Simulation summary

Ba2ZnTeO6 in Fm-3m, cubic | DFT (PBEsol) | birefringence (extraordinary less ordinary index) 0.000
intermetallic ScPdCdZn in F-43m, cubic, at the lattice parameters of ScPdAuZn | WC | density of states within about 0.2 eV of the Fermi level 0.550 states/eV per atom | mean Fermi velocity 5.543 10⁵ m/s